When a C interstitial defect (C_i) in sapphire (Al2O3) (charge +3, spin 1/2, about C1 symmetry, nucleus: O with 1 C at 1.36 Å and 3 Al at 1.91 to 2.17 Å, 1.36 Å from the atom with the most spin) is calculated with r2SCAN on HSE06 geometries (remark: a lower, rearranged state exists), the oxygen-17 quadrupole coupling constant (QCC) is -7.57 MHz and the net unpaired spin inside the atomic Voronoi polyhedron is 0.075 electrons.
We ran r2SCAN on HSE06 geometries on a vacancy–Zr defect pair (V_O–Zr_Si) in low quartz (O2Si) (charge +1, spin 1/2, about C1 symmetry, nucleus: O with 2 Si at 1.58 to 1.64 Å, 1.58 Å from the atom with the most spin) (remark: this charge is never the stable one) and found that its oxygen-17 quadrupole coupling constant (QCC) is -5.03 MHz and its net unpaired spin inside the atomic Voronoi polyhedron is 0.074 electrons.
We ran r2SCAN on HSE06 geometries on a Mn-for-Ga substitution (Mn_Ga) in GaInO4Zn (space group #10) (Ga and Zn ordered in rows, charge 0, spin 2, about Cs symmetry, nucleus: O with 1 Ga at 1.87 Å, 1 Mn at 1.97 Å and 1 Zn at 1.98 Å, 1.97 Å from the atom with the most spin, mean of 2 alike) and found that its oxygen-17 quadrupole coupling constant (QCC) is 4.16 MHz and its net unpaired spin inside the atomic Voronoi polyhedron is 0.069 electrons.
We ran r2SCAN on HSE06 geometries on a vacancy–Si defect pair (V_O–Si_Hf) in monoclinic HfO2 (charge -1, spin 1/2, on the O site with 3 Hf at a mean 2.08 Å, about C1 symmetry, nucleus: O with 3 Hf at 2.06 to 2.11 Å, 2.83 Å from the atom with the most spin) and found that its oxygen-17 quadrupole coupling constant (QCC) is 1.07 MHz and its net unpaired spin inside the atomic Voronoi polyhedron is 0.044 electrons.
We ran hybrid DFT (HSE06) on a C interstitial defect (C_i) in monoclinic O2Zr (space group #14) (charge +1, spin 1/2, about C1 symmetry, nucleus: O with 3 Zr at 2.02 to 2.13 Å, 2.56 Å from the atom with the most spin) (remark: this charge is never the stable one; the sign means little, as η is near 1) and found that its oxygen-17 quadrupole coupling constant (QCC) is -0.77 MHz and its EFG asymmetry parameter η is 0.99.
When Ga on Hf's site in HfZrO4 (space group Pc) (polar orthorhombic phase, Hf and Zr in alternate (001) planes, charge -2, spin 1/2, about C1 symmetry, nucleus: O with 1 Ga at 1.96 Å, 1 Hf at 2.07 Å and 1 Zr at 2.09 Å, 1.96 Å from the atom with the most spin) is calculated with hybrid DFT (HSE06) (remark: this charge is never the stable one; the sign means little, as η is near 1), the oxygen-17 quadrupole coupling constant (QCC) is -2.45 MHz and the EFG asymmetry parameter η is 0.98.